DFT results

crystal & space group & method & effective mass of holes in the a–b plane [mₑ] & m*_h,∥c [mₑ] \\
\hline
AgNpCl6 & #148 & r2SCAN+rVV10 & 2.5 & 3.3 \\